Simulation summary

formula	symmetry	functional	result	measured
NiCo3S4	I-42m	r2SCAN+rVV10	ρ 4.49 g cm⁻³; E$_{hull}$ (compound itself excluded from the hull) 50 meV/atom; atomisation energy per atom 4.48 eV atom⁻¹; N(E$_F$) 0.39 per eV per atom	-
Ru$_2$SrS$_5$	Cmc2$_1$	r²SCAN	ρ 5.20 g cm⁻³; E$_{hull}$ (compound itself excluded from the hull) 81 meV/atom; atomisation energy per atom 4.71 eV atom⁻¹	-
SnNa	R-3m	r²SCAN	ρ 3.94 g cm⁻³; E$_{hull}$ (compound itself excluded from the hull) 66 meV/atom; atomisation energy per atom 2.37 eV atom⁻¹; N(E$_F$) 0.14 per eV per atom	-
Ir$_4$Si$_3$	I4/mmm	r²SCAN	ρ 15.07 g cm⁻³; E$_{hull}$ (compound itself excluded from the hull) 348 meV/atom; atomisation energy per atom 6.42 eV atom⁻¹; N(E$_F$) 0.51 per eV per atom	-
Ag$_2$W$_5$Mg$_3$	P4/nmm	r²SCAN	ρ 11.56 g cm⁻³; E$_{hull}$ (compound itself excluded from the hull) 50 meV/atom; atomisation energy per atom 5.11 eV atom⁻¹; N(E$_F$) 0.35 per eV per atom	-
MoF3	R-3c	r2SCAN+U	ρ 4.48 g cm⁻³; E$_{hull}$ (compound itself excluded from the hull) -287 meV/atom	density 4.64 g/cm³ (hexagonal, 298 K)
carbon dioxide-III	-	optB86b-vdW	ρ 1.67 g cm⁻³; E$_{hull}$ (compound itself excluded from the hull) 6 meV/atom	CO2 (dry ice, Pa-3): density 1560 kg/m³
MoS	Pnma	r2SCAN+rVV10	ρ 6.25 g cm⁻³; E$_{hull}$ (compound itself excluded from the hull) 14 meV/atom; atomisation energy per atom 5.27 eV atom⁻¹	-
IrFe$_2$MnO$_6$	I2$_1$2$_1$2$_1$	r2SCAN+U	ρ 7.06 g cm⁻³; E$_{hull}$ (compound itself excluded from the hull) 69 meV/atom	-
ScW4B	P4/nmm	r²SCAN	ρ 14.12 g cm⁻³; E$_{hull}$ (compound itself excluded from the hull) 265 meV/atom; atomisation energy per atom 6.98 eV atom⁻¹; N(E$_F$) 0.42 per eV per atom	-
IrCr$_2$Se$_5$	P2/c	r2SCAN+rVV10	ρ 7.14 g cm⁻³; E$_{hull}$ (compound itself excluded from the hull) 95 meV/atom; atomisation energy per atom 4.16 eV atom⁻¹; N(E$_F$) 0.38 per eV per atom	-
BaNa$_2$SiO$_4$	P2$_1$/m	r²SCAN	ρ 3.96 g cm⁻³; E$_{hull}$ (compound itself excluded from the hull) 21 meV/atom; atomisation energy per atom 5.22 eV atom⁻¹	-